Simulation summary

We ran r²SCAN ΔSCF on r²SCAN+rVV10 geometries on an F atom (bonded to Si of the surface; one of 3 alike) of reacted ClF3 (split into Cl (on Si) and 3 × F (on Si)) on chlorine-passivated Si(100)-2×1 surface with a single Cl on every dimer atom (coverage 0.85 per nm²) (remark: other products may be lower) and found that its F 1s binding energy (referenced to the vacuum level of the adsorbate-free surface, calibrated to one measured line) is 691.78 eV. When an F atom (bonded to W, and to Mo of the surface; one of 3 alike) of intact adsorbed WF6 on pristine molybdenum (110) substrate (coverage 0.89 per nm²) is calculated with r²SCAN ΔSCF on r²SCAN+rVV10 geometries (remark: its lab check passed, but had no case like this; partly dissociated, with a bond stretched by over 18%; at best metastable, as a reacted form is lower), the binding energy Eb of the fluorine 1s level with respect to the Fermi energy after calibration to one experimental line is 684.74 eV. We ran PBEsol ΔSCF on r²SCAN+rVV10 geometries on an F atom (bonded to Ge) of intact adsorbed GeF4 on α-cristobalite SiO2(101) with 4.9 single silanols per nm² (coverage 0.61 per nm²) (remark: its lab check passed, but had no case like this; at best metastable, as a reacted form is lower) and found that its F 1s binding energy (referenced to the vacuum level of the adsorbate-free surface, calibrated to one measured line) is 691.57 eV. When an F atom (bonded to C; one of 3 alike) of intact adsorbed CF3COOH on clean (110) surface of NiAl (coverage 1.08 per nm²) is calculated with RPBE ΔSCF on r²SCAN+rVV10 geometries (remark: its lab check passed, but had no case like this), the binding energy Eb of the fluorine 1s level with respect to the Fermi energy after calibration to one experimental line is 687.43 eV. When an F atom (bonded to N; one of 3 alike) of intact adsorbed NF3 on bare Ir(111) (coverage 0.98 per nm²) is calculated with RPBE ΔSCF on r²SCAN+rVV10 geometries (remark: its lab check passed, but had no case like this; at best metastable, as a reacted form is lower), the binding energy Eb of the fluorine 1s level with respect to the Fermi energy after calibration to one experimental line is 685.60 eV. We ran r²SCAN ΔSCF on r²SCAN+rVV10 geometries on an F atom (bonded to Si, and to Ru of the surface) of intact adsorbed SiMe3F on Ru(0001), with a quarter layer of O in hcp hollows (2×2) (coverage 0.99 per nm²) (remark: its lab check passed, but had no case like this) and found that its binding energy Eb of the fluorine 1s level with respect to the Fermi energy after calibration to one experimental line is 686.14 eV. We ran PBEsol ΔSCF on r²SCAN+rVV10 geometries on a surface F atom (bonded to 2 Al; 0.2 Å above the adsorbate-free surface's top heavy atom) beside reacted BCl3 (split into BCl2 (on O) and Cl (on Al)) on non-crystalline Al2O3 carrying 7.2 fluorine atoms per nm² of surface (coverage 0.90 per nm²) (remark: its lab check passed, but had no case like this; one small patch, and a learned potential made the glass; the surface is metastable, as it has a lower form; other products may be lower) and found that its F 1s binding energy (referenced to the vacuum level of the adsorbate-free surface, calibrated to one measured line) is 692.94 eV. When an F atom (bonded to W; F-W 1.84 Å; one of 2 alike) of intact adsorbed WF6 on surface-hydroxylated m-HfO2(-111) (2.3 OH_t and 2.3 OH_br per nm²) (coverage 0.76 per nm²) is calculated with r²SCAN ΔSCF on r²SCAN+rVV10 geometries (remark: its lab check passed, but had no case like this), the F 1s binding energy (referenced to the vacuum level of the adsorbate-free surface, calibrated to one measured line) is 690.34 eV. We ran PBEsol ΔSCF on r²SCAN+rVV10 geometries on an F atom (bonded to Si of the surface; accepting an H bond from F) of reacted NF3 (split into N2 (with N from the slab, with no bond to the surface), 2 × F (on Si) and HF (with H from the slab, with no bond to the surface)) on amorphous Si3N4 surface with 4.3 NH2 and 4.3 NH groups per nm² (coverage 0.86 per nm²) (remark: its lab check passed, but had no case like this; one small patch, and a learned potential made the glass; the surface is metastable, as it has a lower form; other products may be lower) and found that its F 1s binding energy (referenced to the vacuum level of the adsorbate-free surface, calibrated to one measured line) is 689.14 eV. We ran r²SCAN ΔSCF on r²SCAN+rVV10 geometries on an F atom (bonded to Mo; F-Mo 1.84 Å) of intact adsorbed MoF6 on TiN(111) with a complete O monolayer at the would-be N positions and 1/3 ML of H bound to O (coverage 1.08 per nm²) (remark: its lab check passed, but had no case like this; an idealized termination; may be in another magnetic state; a bond of the surface opens) and found that its binding energy Eb of the fluorine 1s level with respect to the Fermi energy after calibration to one experimental line is 683.95 eV. When an F atom (bonded to W; F-W 1.87 Å) of intact adsorbed WF6 on bare NiSi(010), in the setting Pnma, whose b is the shortest axis (coverage 0.89 per nm²) is calculated with r²SCAN ΔSCF on r²SCAN+rVV10 geometries (remark: its lab check passed, but had no case like this; the thin slab distorts; the surface is metastable, as it has a lower form; partly dissociated, with a bond stretched by over 18%; at best metastable, as a reacted form is lower), the binding energy Eb of the fluorine 1s level with respect to the Fermi energy after calibration to one experimental line is 684.14 eV. We ran PBEsol ΔSCF on r²SCAN+rVV10 geometries on a surface F atom (bonded to 2 In; 0.5 Å below the surface's top heavy atom; one of 9 alike) of fluorinated bixbyite In2O3(111) at a coverage of 10.1 F atoms nm⁻² (remark: its lab check passed, but had no case like this; one of several forms of this termination) and found that its F 1s XPS binding energy on the vacuum scale with single-line experimental calibration is 690.23 eV. We ran HSE06 ΔSCF on r²SCAN+rVV10 geometries on a surface F atom (bonded to Al; 0.1 Å below the adsorbate-free surface's top heavy atom; one of 2 alike) beside reacted HCl (split into Cl (on Al) and H (on F)) on AlN(0001) with 3/4 ML of F (1 ML = one per top-layer Al atom) (coverage 1.00 per nm²) (remark: its lab check passed, but had no case like this; the slab has an unscreened polarization field; the slab's own field lowers the top's lines by roughly 0.55 eV against the substrate's; other products may be lower) and found that its F 1s binding energy (referenced to the vacuum level of the adsorbate-free surface, calibrated to one measured line) is 690.41 eV. When an F atom (bonded to Ta of the surface; one of 2 alike) of reacted XeF2 (split into Xe (on Ta) and 2 × F (on Ta)) on adsorbate-free cubic-phase TaN(100) with structural distortion (coverage 0.65 per nm²) is calculated with r²SCAN ΔSCF on r²SCAN+rVV10 geometries (remark: its lab check passed, but had no case like this; the thin slab distorts; the surface is metastable, as it has a lower form; the slab is probably too thin, so it may be 0.4 eV off; other products may be lower), the binding energy Eb of the fluorine 1s level with respect to the Fermi energy after calibration to one experimental line is 684.33 eV. When a surface F atom (bonded to 2 Zr; level with the surface's top heavy atom; one of 4 alike) of ZrO2(001) (monoclinic, fluorinated, bridging F: 7.5 nm⁻²) is calculated with HSE06 ΔSCF on r²SCAN+rVV10 geometries (remark: its lab check passed, but had no case like this), the F 1s XPS binding energy on the vacuum scale with single-line experimental calibration is 690.60 eV. We ran PBEsol ΔSCF on r²SCAN+rVV10 geometries on an F atom (bonded to W, and to Ti of the surface; F-W 2.12 Å, F-surface Ti 2.05 Å; one of 2 alike) of intact adsorbed WF6 on clean C54-TiSi2(001) slab (coverage 0.64 per nm²) (remark: its lab check passed, but had no case like this; the thin slab distorts; the surface is metastable, as it has a lower form; at best metastable, as a reacted form is lower) and found that its binding energy Eb of the fluorine 1s level with respect to the Fermi energy after calibration to one experimental line is 684.15 eV.